First-principles data

Within r2SCAN, PaIr3B2 (P2/m) (no spin) is found to have a density of 15.76 g/cm³, a cohesive energy of 7.17 eV/atom and a states at Fermi level of 0.223 per eV per atom.
Within r2SCAN, CaPd5C3 (P4/mmm) is found to have a density of 7.56 g/cm³, an energy above competing phases of 359 meV/atom, a cohesive energy of 4.94 eV/atom and a states at Fermi level of 0.14 per eV per atom.
Within r²SCAN+rVV10, MgSb5 (C2/m) is found to have a density of 5.92 g/cm³, an energy above competing phases of 131 meV/atom, a cohesive energy of 2.64 eV/atom and a states at Fermi level of 0.31 per eV per atom.
Na3Os2Sb5 (P21/c) was studied in r2SCAN, where its density equals 6.73 g/cm³, its energy above competing phases equals 238 meV/atom, its cohesive energy equals 3.27 eV/atom and its states at Fermi level equals 0.33 per eV per atom.
Within r²SCAN+rVV10, GaHfO6Sb (P321) is found to have a density of 7.81 g/cm³, an energy above competing phases of 52 meV/atom and a cohesive energy of 5.77 eV/atom.
Within r2SCAN, ClI3K2 (R-3m) is found to have a density of 3.04 g/cm³, an energy above competing phases of 74 meV/atom and a cohesive energy of 2.38 eV/atom.
SrAlO2F (Pna21) was studied in r2SCAN, where its density equals 4.01 g/cm³ and its cohesive energy equals 5.87 eV/atom.
Experiment gives MnO2 (pyrolusite, P42/mnm) a density of 5.026 g/cm³ (specific gravity). Within r²SCAN+U, MnO2 (I41/amd) is found to have a density of 4.71 g/cm³ and an energy above competing phases of 96 meV/atom.